DFT results

## CrRb₇P₄ in Pmn2₁
GGA-PBE results
cell volume per atom: 35 Å^3/atom

## Ti4AlC2Bi in P-6m2
PET-MAD-S 1.6 (machine-learned potential) results
Voigt–Reuss–Hill shear modulus: 76.52 GPa
E_Hill: 190.8 GPa
C11: 265.1 GPa
C12: 85.90 GPa
C13: 52.75 GPa
C33: 226.0 GPa